Computed values

Within r²SCAN, Th-doped Σ11 (113)[1-10] symmetric tilt grain boundary in fcc Ir (replacing iridium 2.3 Å from the grain-boundary plane, one solute atom for every 0.86 nm²) (remark: this method missed its lab check) is found to have an energy change on moving the solute from a substitutional site in bulk Ir to the segregation site of -0.33 eV.